* amorphous HfO$_{2}$ with 6.7 OH per nm², then with OH replaced by F at 6.7 per nm², recoil ejection of HfF from the surface, collective outward surface-normal recoil of 25.7 eV on HfF with its co-shared ligands, 4 Hf-O, 2 Hf-F and 1 F-Hf substrate bonds, Hf 3.49 Å below the highest atom, 1.19 nm² cell, 0 K, one trajectory: r²SCAN molecular dynamics (remark: a learned potential made the glass) angle of its flight from the normal (as the HfF3O comes clear) 21 degrees, kinetic energy of its lateral motion (as the HfF3O comes clear) 0.41 eV, kinetic energy of its rotation and vibration (as the HfF3O comes clear) 1.74 eV, kinetic energy of the slab (as the HfF3O comes clear) 4.54 eV, largest displacement in the slab (as the HfF3O comes clear) 2.67 Å
* the transition state for diffusion of N into the Cu(110) surface, 1.8 N atoms/nm², between its most stable site up to 2.15 Å deep and that 2.15 to 4.3 Å deep: rev-vdW-DF2 (remark: a whole plane shifted sideways, so it may depend on the slab's size) largest displacement of a host atom 0.82 Å, strain energy of the host lattice 1.24 eV
* precomplex for the vapor-phase addition of Si(OCH$_{3}$)$_{3}$(CH$_{2}$CH$_{2}$CH$_{3}$) to cyclic NHSiH$_{2}$NHSiH$_{2}$ forming Si(OCH$_{3}$)$_{2}$(CH$_{2}$CH$_{2}$CH$_{3}$)(NHSiH$_{2}$NHSiH$_{2}$OCH$_{3}$), singlet; second reactant: a molecular model of a silazane ring of two Si; surface modeled: silicon nitride: PBE0-D3(BJ)//ωB97X-D3(BJ) (remark: not checked against measurements; a structure keeps a stray imaginary mode) enthalpy at 298 K relative to the separated reactants -29.8 kJ/mol
* amorphous mixed oxide of indium, gallium and zinc in the atomic proportions 3:1:1, O atom (neighbours In at 2.04 Å (which has 4 O), In at 2.05 Å (6 O), In at 2.10 Å (5 O)), quenched sample no. 6, free of defects, convolved with a 1 eV broadening function, energies calibrated on the observed peak of ZnO: LAK with a full core hole on r²SCAN geometries (remark: not checked against measurements; a learned potential made the glass) peak cross-section of the O K-edge absorption (1st of 3 peaks) 1.13 Mb, peak cross-section of the O K-edge absorption (2nd of 3 peaks) 0.88 Mb, peak cross-section of the O K-edge absorption (3rd of 3 peaks) 0.40 Mb
* gas-phase abstraction SiH(N(CH3)2)3 + NH2 → Si(N(CH3)2)3 + NH3: PBE0-D3(BJ)//ωB97X-D3(BJ) (remark: the same calculation in ωB97M-V missed its lab check on activation energies) activation enthalpy at 298 K (from separated reactants, doublet path) -4.1 kJ/mol
* uncovered (111) face of platinum, F atom (in ClF; bonded to Cl) of reacted ClF3 (split into ClF (on Pt) and 2 × F (on Pt)), surface coverage 0.94 nm⁻²: RPBE ΔSCF on r²SCAN+rVV10 geometries (remark: not checked against measurements; other products may be lower) core-level F 1s binding-energy shift (relative to F bonded to Cl in gaseous ClF3, a mean over 3 such atoms, after adding the adsorbate-free surface's work function) -4.36 eV
* near-interface C_O in an a-SiO$_{2}$/a-InGaZnO$_{4}$ stack, in the amorphous InGaZnO$_{4}$, 1.7 Å away from interface 1: HISS (remark: one site in one model; a metastable level in HSE06; includes a wider rearrangement of the stack; an unsure charge correction; the same calculation in HSE06 missed its lab check) transition level above valence band of amorphous InGaZnO4 (+5/+4) 1.59 eV
* gas-phase dissociative electron attachment e⁻ + TeCl(NEt2) → TeCl⁻ + NEt2: r²SCAN-D4//ωB97X-D3(BJ) (remark: not checked against measurements) thermochemical threshold energy at 0 K -0.47 eV
* clean Ir(111) single-crystal surface, ordered monolayer of the carboxylic acid C7H5F9O2 (R-COOH → RCOO* + ½ H2, R = 1H,1H,2H,2H-perfluorohexyl), 2.62 molecules per square nanometre, with 1 in the computational cell: r²SCAN+rVV10 on rev-vdW-DF2 geometries (remark: not checked against measurements) work function of the uncoated surface 5.65 eV
* wurtzite GaN (space group P63mc), Ca on Ga's site, charge +1, spin 1, about Cs symmetry, nucleus: Ga with 4 N at 1.94 to 1.95 Å, 4.68 Å from the atom with the most spin, mean of 2 alike: r²SCAN on HSE06 geometries (remark: the isotropic part lacks core polarization; in a test radical the isotropic part was over 25% off the all-electron value) isotropic ⁶⁹Ga hyperfine coupling a -9.43 MHz, axial ⁶⁹Ga hyperfine coupling b (A∥ = a + 2b) 1.26 MHz
* hydrolysis of the Si-P bond of Si(OH)$_{3}$-PH$_{2}$ (a cluster model of phosphorus-doped silicon) in aqueous solution, neat H₂O, associative path, 3 added explicit H₂O: DLPNO-CCSD(T)/CBS//B3LYP-D4 plus ωB97M-V/SMD solvation (remark: this method missed its lab check; the change with temperature is unreliable) log10 of the Eyring rate per bond in s⁻¹ (80 °C, in pure water) -2.7, log10 of the Eyring rate per bond in s⁻¹ (160 °C, in pure water) -1.6
* single-layer AlInSe$_{2}$Te with the α-In$_{2}$Se$_{3}$ structure, layer sequence Se–Al–Te–In–Se from the bottom, polar AbBaC form in the polar form's cell, polar form meaning the one with the fourfold metal on the bottom side: r²SCAN+rVV10 (remark: not checked against measurements) energy relative to the polar form -17.43 meV per 5-atom cell
* gaseous MoCl4(thf)2, name: tetrachlorobis(tetrahydrofuran)molybdenum: G0W0@ωB97X-D3(BJ)//ωB97X-D3(BJ) (remark: not checked against measurements) binding energy of occupied level 7 (counted from the highest, with levels of like energy grouped) 10.6 eV, binding energy of occupied level 8 (counted from the highest, with levels of like energy grouped) 10.6 eV, binding energy of occupied level 9 (counted from the highest, with levels of like energy grouped) 10.8 eV, binding energy of occupied level 10 (counted from the highest, with levels of like energy grouped) 11.1 eV, binding energy of occupied level 11 (counted from the highest, with levels of like energy grouped) 11.3 eV, binding energy of occupied level 12 (counted from the highest, with levels of like energy grouped) 11.7 eV
* metal-insulator-metal stack (amorphous Al$_{2}$O$_{3}$, Mo(110) electrodes, O excess of 6.2 atoms/nm²), added B atom (bonded to 1 O at 1.37 Å and 4 Mo at 2.17 to 2.58 Å; 1.2 Å outside the electrode's outer plane) at interstitial B (1.2 Å outside the electrode's outer plane) in a stack: r²SCAN (remark: one small model of the interface; the stack has a lower, rebuilt form; includes a wider rearrangement of the stack; atoms move off their sites) Bader charge of B (ground state) 0.36 e
* Si-I, arsenic–tellurium complex (As$_{\mathrm{Si}}$–Te$_{\mathrm{Si}}$), most favourable atomic arrangement for each defect charge: r²SCAN lowest principal value of the elastic dipole (positive if it expands the crystal) (charge +1, Fermi level at the valence band top) 6.9 eV, middle principal value of the elastic dipole (positive if it expands the crystal) (charge +1, Fermi level at the valence band top) 6.9 eV, highest principal value of the elastic dipole (positive if it expands the crystal) (charge +1, Fermi level at the valence band top) 14.7 eV
* reaction Hf(MeCp)2* → Hf(MeCp)* + (MeCp)* on Hf/N-terminated HfN(100): harmonic transition-state theory on r²SCAN+rVV10//rev-vdW-DF2 (remark: the same calculation in rev-vdW-DF2 missed its lab check on barriers; only an estimate, as no saddle converged) log10 of the forward rate constant in s⁻¹ (200 °C) 7.7, log10 of the forward rate constant in s⁻¹ (300 °C) 8.7, log10 of the forward rate constant in s⁻¹ (400 °C) 9.5, log10 of the backward rate constant in s⁻¹ (300 °C, per site at unit coverages) 8.0
* amorphous In-Ga-Zn oxide (In:Ga:Zn = 3:2:1), O atom (bonded to 3 In at 2.09 to 2.14 Å), defect-free, quenched sample 4: HSE06 on r²SCAN geometries (remark: such values missed their lab check; a learned potential made the glass) quadrupole coupling C_Q of ¹⁷O 5.05 MHz
* SiHMe3 adsorbed on amorphous Al2O3 with 7.2 F per nm², not dissociated, surface concentration 0.90E14 cm-2: RPBE-D3//r²SCAN+rVV10 (remark: not checked against measurements; one small patch, and a learned potential made the glass; the surface is metastable, as it has a lower form) adsorption energy (negative if bound) -0.88 eV
* bare (100)-oriented germanium surface with asymmetric dimers in a primitive (2×2) pattern, surface Ge atom (bonded to 3 Ge, and to O of the adsorbate; 0.4 Å below the adsorbate-free surface's top heavy atom) beside the adsorbed product of the step H2O → OH* + H* (H2O dissociates at a bond to H), surface coverage 0.78 nm⁻²: r²SCAN+rVV10 (remark: the product may have lower forms) shortest bond length Ge-Ge 2.45 Å, longest bond length Ge-Ge 2.51 Å, bond length Ge-O (to the adsorbate) 1.80 Å
* ordered Hf$_{0.5}$Zr$_{0.5}$O$_{2}$ (space group Pc), tungsten–vacancy complex (W$_{\mathrm{Hf}}$–V$_{\mathrm{O}}$), polar orthorhombic phase, Hf and Zr in alternate (001) planes, charge 0, spin 1, on the O site with 2 Hf and 2 Zr at a mean 2.19 Å, about C1 symmetry, nucleus: Zr with 6 O at 2.04 to 2.36 Å, 3.3 Å from the atom with the most spin: PBEsol on HSE06 geometries net spin on the atom (in its Voronoi cell) 0.017 electrons
* interstitial H close to the interface of HfO$_{2}$ on the In-terminated (001) surface of InAs, 0.8 Å into the amorphous HfO2 from interface 1, the upper cation-terminated (001) face of InAs against HfO2, bonded to 1 O at charge +1, bonded to 1 Hf + 1 In at charge -1: r²SCAN (remark: one site in one model; one charge is only metastable; the same calculation in HSE06 missed its lab check) transition level above valence band of InAs (+1/-1) 1.04 eV
* rhombohedral perovskite LaAlO$_{3}$, bismuth substituting for lanthanum (Bi$_{\mathrm{La}}$): r²SCAN with HSE06 band edges (remark: spin-orbit coupling matters here, and is left out; r2SCAN misplaces the host's 4f levels; a less sure level; a charge may not be stable; the host's gap may be too narrow) transition level above valence band (0/-1) 5.04 eV, transition level below conduction band (0/-1) 0.28 eV
* third intermediate in the aqueous oxidation of the Si-P bond of SiH2(OH)-PH2 (a cluster model of phosphorus-doped silicon) by H2SO5, 3 further explicit waters, etchant at 1 mol/L, its parts already together, multistep oxidation; at this point: adduct after the oxidant has split: ωB97M-V/SMD//B3LYP-D4 Si-P Wiberg bond order (bond to the leaving group) 0.39, intrinsic atomic orbital charge on the central Si 1.22 e, intrinsic atomic orbital charge on the leaving P 0.72 e
* amorphous mixed oxide of indium, gallium and zinc in the atomic proportions 1:1:4, O atom (bonded to 1 In, 2 Ga and 1 Zn; 3.87 Å from the defect) at interstitial H (charge -1; as a hydroxyl; nearest metals Zn at 2.4 Å, Ga at 2.6 Å, Zn at 2.6 Å, Ga at 2.7 Å and Zn at 2.8 Å): HSE06 on r²SCAN geometries (remark: such values missed their lab check; a learned potential made the glass; the structure isn't a minimum in HSE06; it may ionize in a larger cell; metals trap two of the electrons, and in HSE06 such forms are almost never as stable as charge +1; includes a lasting rearrangement of the glass) quadrupole coupling C_Q of ¹⁷O -0.92 MHz
* RuF5* → RuF4* + F* on Al/Ru-terminated RuAl(110): RPBE//rev-vdW-DF2 (remark: this method puts whole depositions too far uphill) reaction energy (each species adsorbed separately) -0.89 eV
* single O vacancy near where noncrystalline Al$_{2}$O$_{3}$ meets the (001) face of SnO, 6.0 Å into the amorphous Al2O3 from interface 1, total charge +1, reaction: H in the O vacancy → the vacancy + H on a nearby anion: r²SCAN+rVV10 (remark: one path at one site in one model; not checked against measurements) forward barrier 2.57 eV, reverse barrier 0.20 eV, reaction energy (final less initial state) 2.37 eV
* reaction ScCp2Cl* → ScCpCl* + (Cp)* on Al/Sc-terminated Al3Sc(111) precovered with 3.4 CH3CH(CH2)CH3 per nm², cell cross-section 2.03 nm^2: RPBE//rev-vdW-DF2 (remark: DFT didn't follow the whole path; the reactant is unbound in this method, so this means little) activation barrier from the adsorbed reactant 4.44 eV
* monoclinic ZrO$_{2}$ (space group P2$_{1}$/c), palladium substituting for zirconium (Pd$_{\mathrm{Zr}}$), spin-polarized, total moment 1 μB at charge state -1 and 0 μB at charge state -2, not the lowest-energy structure but a metastable one at charge state -2: r²SCAN (remark: a lower electronic state was found; this method missed its lab check) transition level above valence band (-1/-2) 2.69 eV, transition level below conduction band (-1/-2) 1.46 eV
* gas-phase reaction Mo(NH$_{2}$)F$_{5}$ + NH$_{3}$ → Mo(NH$_{2}$)$_{2}$F$_{4}$ + HF: ωB97M-V//ωB97X-D3(BJ) Eckart tunneling factor at the highest transition state (100 °C) 1, Eckart tunneling factor at the highest transition state (200 °C) 1, Eckart tunneling factor at the highest transition state (300 °C) 1, Eckart tunneling factor at the highest transition state (400 °C) 1
* amorphous mixed oxide of indium, gallium and zinc in the atomic proportions 2:1:3, O atom (of a hydroxyl; neighbours Ga at 1.98 Å (which has 4 O), Zn at 2.25 Å (5 O), In at 2.29 Å (6 O); H at 0.975 Å; 0.97 Å from the defect) at interstitial H (charge +1; as a hydroxyl; nearest metals Ga at 2.4 Å, Zn at 2.6 Å, Zn at 2.7 Å, In at 2.7 Å and Ga at 3.0 Å), 1 eV line broadening, absolute energy scale set by the measured peak of ZnO: r²SCAN with a full core hole (remark: such values missed their lab check; a learned potential made the glass) onset of the O K-edge absorption (where the cross-section reaches 0.25 Mb) 533.88 eV, centroid of the O K-edge absorption (over 528 to 548 eV) 539.15 eV, peak energy of the O K-edge absorption (1st of 2 peaks) 535.9 eV, peak energy of the O K-edge absorption (2nd of 2 peaks) 538.7 eV
* wurtzite AlN with Mg on 18.8% of the cation sites and compensating vacancies on 6.25% of the N sites, σ = 0, Al$_{39}$Mg$_{9}$N$_{45}$ SQS (one configuration), homogeneous P reversal, wurtzite → h-BN-like → inverted wurtzite: r²SCAN spontaneous polarization (half the charge switched along c) 111.4 μC/cm²
* neutral complex [Ge(C$_{4}$H$_{4}$O$_{6}$)(H$_{2}$O)] in water, trigonal pyramidal, singlet, ligand bound by 1 alcohol O and 1 carboxyl O, protonated at alcohol O and carboxyl O; ligand, in any protonation state: L-tartrate: ωB97M-V/SMD//B3LYP-D4 with 12 explicit outer waters total intrinsic atomic orbital charge on the outer waters 0.09 e